DFT results

According to r2SCAN-D4//PBE0-D3(BJ), the gas-phase reaction Cr(acac)3 → Cr(acac)2 + acac (acac: acetylacetonato) (remark: not checked against measurements) has a bond dissociation enthalpy at 298 K of 347.5 kJ/mol.
At the rev-vdW-DF2 level, the dissociation of adsorbed CH2C(C)CH2 into adsorbed CH2C(C)CH and H on Ru(10-15) (remark: this method missed its lab check) shows an activation barrier from the adsorbed reactant of 1.20 eV.